Computed values

trigonal ordered InSe$_{0.25}$S$_{0.75}$ (space group No. 164), (0001) in-plane biaxial strain of +2%, no out-of-plane cell relaxation by PET-OMAD-S+D3(BJ) (machine-learned potential) → energy relative to the unstrained structure 6.356 meV per atom, ⟨σ$_∥$⟩ (tension positive) 1.905 GPa
WReO6 (space group P4/mmm), at 6 GPa by PET-MAD-S 1.6 (machine-learned potential) → volume 13.1 Å^3/atom
rhombohedral ordered RuGe$_{0.25}$Si$_{0.75}$ (space group No. 146), biaxially strained by +4.5% in the (11-20) plane by DFT-PBE → unit-cell edge length c 8.724 Å, density 8.066 g cm⁻³, mean NN distance 2.412 Å, d$_{min}$(Ge–first shell) 2.500 Å, distance from germanium to the furthest atom in its first coordination sphere 3.133 Å, lattice strain Δd/d$_0$ of the (11-20) planes -2.915 %
monoclinic Sc$_2$In$_3$GaN$_6$ (space group No. 8) by PET-OMat-S (machine-learned potential) → enthalpy of formation -0.48 eV/atom
Cu2CdSnO4 (space group P312) by DFT-PBEsol → enthalpy of formation -1.01 eV/atom
rhombohedral ordered AlP$_{0.5}$As$_{0.5}$ (space group No. 160) by GFN1-xTB (tight binding) → G$_{Hill}$ 33.58 GPa, Young's modulus (Voigt–Reuss–Hill average) 86.62 GPa, single-crystal elastic constant C11 122.0 GPa, single-crystal elastic constant C12 47.34 GPa, single-crystal elastic constant C13 38.04 GPa, single-crystal elastic constant C33 127.5 GPa
Sb2S2Te (space group I41md) by HSE06@PBE → calculated band gap 1.93 eV
rock-salt lead telluride (space group No. 225) by DFT-PBE → compression modulus 40 GPa [measured: bulk modulus 41.1 GPa (303 K)]